Computed values

RbFeO6Cl [P312] was studied in DFT-PBEsol, where its polycrystalline shear modulus in the Voigt-Reuss-Hill approximation equals 32.83 GPa, its Hill-averaged Young's modulus equals 84.80 GPa, its elastic stiffness c11 equals 198.6 GPa, its elastic stiffness c12 equals 81.51 GPa, its elastic stiffness c13 equals 18.75 GPa and its elastic stiffness c33 equals 74.19 GPa.